With PBE0-D3(BJ), we obtain for the gas-phase reaction RuF5 + H2 → RuHF4 + HF (remark: not checked against measurements; oxidative addition wasn't searched) a single-step enthalpy of the transition state relative to separated reactants at 298 K of 37.6 kJ mol⁻¹ and a ΔS<sub>act</sub> at 298 K, 1 bar (one step, reactants at infinite separation) of -117 J/(mol K).